## RuPtNi2Al2, (110) film, about 8 Å thick, with Ge for the outermost Al
DFT (PBEsol) results
work function: 4.96 eV

## Co2NiCuAl4 (P4/mmm), neutral H in an interstitial position, simulation box of 32 atoms
DFT (PBEsol) results
density of states within about 0.4 eV of the Fermi level: 0.532 states/eV per atom
spin polarisation near the Fermi level: -2.86 %
net spin moment of the cell: 1.22 μB
largest spin moment on one atom: 0.220 μB

## La6AuAg (C2/m)
mBEEF results
density of states within about 0.4 eV of the Fermi level: 1.219 states/eV per atom

## ZrSeHI (R3m)
LDA (VWN) results
electron effective mass: 0.78 m_e

## Sc2Cu2Sn (P4/mbm), (101) slab, 4.7-Å-thick slab
HSE12s results
work function: 3.22 eV

## HfMo2Ti2S5Se5 (Cm)
rVV10 results
magnetic moment: 0.03 μB/atom

## Ga3P2As (C2/m), (100) slab, 11.8-Å-thick slab
r2SCAN meta-GGA results
surface energy: 0.81 J/m2

## In3AlGa3P2As5 (Cm)
r²SCAN+D3(BJ)-ATM results
electron effective mass: 0.07 m_e

## Ti2PtPd (Cmmm)
DFT (PBEsol) results
density of states within about 0.4 eV of the Fermi level: 1.064 states/eV per atom

## LaRuPdSi2 (I-4m2), (100) slab, 12.3-Å-thick slab
DFT (PBEsol) results
work function: 3.93 eV

## Ta2Si (I4/mcm), Ni on the Ta site, sublattice concentration 1/16
r2SCAN meta-GGA results
substitution energy: 1.38 eV

## double perovskite Sr2AlTaO6, Pt on the Ta site, sublattice concentration 1/4
DFT (PBEsol) results
net spin moment of the cell: 0.999 μB
largest spin moment on one atom: 0.352 μB

## ordered YTe0.5Se0.5 (P6_3/mmc), (11-20) slab, 6.1-Å-thick slab
PET-MAD-S 1.6 (machine-learned potential) results
surface energy: 0.89 J/m2

## MoCu5 (R-3c), neutral Cu vacancy (next to 9 Cu and 3 Mo), simulation box of 36 atoms
DFT (PBEsol) results
density of states within about 0.4 eV of the Fermi level: 0.815 states/eV per atom

## ordered TiIn0.5Ga0.5 (P4/mmm), neutral Ti vacancy, simulation box of 32 atoms
HISS results
density of states within about 0.4 eV of the Fermi level: 0.417 states/eV per atom

## V5GaGe2 (I4/mcm), (101) surface, 10.6 Å film
DFT (PBEsol) results
work function: 4.40 eV

## V2Ni3 (Cmcm), (001) slab, 8.2-Å-thick slab
r2SCAN meta-GGA results
density of states within about 0.2 eV of the Fermi level: 0.991 states/eV per atom
spin polarisation near the Fermi level: 20.41 %
largest spin moment on one atom: 1.338 μB

## ScZrIn (P6_3/mmc)
rev-vdW-DF2 results
remark: doubtful: it includes the strain energy of another functional's geometry
formation energy: -0.32 eV/atom

## Ni3InSnSe2 (R-3m), neutral Sn-on-In antisite, 28-atom supercell, referenced to the pure elements
GAM results
formation energy: 0.09 eV

## Ta10Ge5Si (I422)
WC results
remark: doubtful: it includes the strain energy of another functional's geometry
formation energy: -0.44 eV/atom

## HfTi3C2As2 (P3m1), Sc on the Ti site (site 1 of 3), sublattice concentration 1/12
SOGGA11 results
substitution energy: 0.24 eV

## MoZn3 (Pm-3m)
HSE06 hybrid DFT results
remark: doubtful: it includes the strain energy of another functional's geometry
formation energy: -0.04 eV/atom

## Ti2CrN3 (P-3m1), neutral N vacancy (site 2 of 3), simulation box of 48 atoms
DFT (PBEsol) results
density of states within about 0.4 eV of the Fermi level: 0.442 states/eV per atom
spin polarisation near the Fermi level: 3.11 %
net spin moment of the cell: 15.09 μB
largest spin moment on one atom: 1.996 μB

## CdSnGePAs (P1), Te on the As site, sublattice concentration 1/7
HSE06 hybrid DFT results
substitution energy: 0.43 eV